Computed values

monoclinic Nd₄B₄O₁₁F₂ [C2/c] was studied in r2SCAN meta-GGA (remark: without LO-TO splitting), where its highest optical phonon frequency at Γ equals 1383 cm^-1.